Computed values

According to HSE06-D3(BJ)//r²SCAN+rVV10, RuO4 adsorbed on a full inhibitor layer of (dimethylamino)trimethylsilane (bound by SiMe3(NMe2) + H* → SiC3H9* + C2H7N; 2.8 per nm²) on amorphous SiO2 with 4.1 OH per nm² (1.45 nm² cell) (remark: not checked against measurements; one patch of a glass that a learned potential made; the slab has a lower form) has a molecular adsorption energy (negative if bound) of -0.40 eV.